Simulation summary

r²SCAN predicts that Sb_Si at the (113) twin boundary in C54 TiSi₂ (substituting for Si 2.1 Å from the boundary plane, one solute atom per 0.72 nm², with a the shortest axis and c the longest) (remark: not checked against measurements) has an impurity segregation energy with respect to a substitutional lattice site in bulk TiSi₂ (negative if bound) of -0.23 eV.